Simulation summary

F_O in amorphous In-Ga-Zn-O (In:Ga:Zn = 10:1:1) was studied in HSE06 (remark: a learned potential made the glass; not checked against measurements; a lower hop is often missed; one hop doesn't show how mobile it is; the sites that gave a value needn't be typical), where its standard deviation over sites of the lowest single-hop barrier (charge +1, F moves to another place) equals 0.48 eV.
interstitial H in amorphous In-Mg oxide (In:Mg = 5:1) was studied in DD-PBE0 (remark: a learned potential made the glass; not checked against measurements), where its standard deviation over sites of the lowest single-hop barrier (charge +1, the proton moves to another O) equals 0.16 eV.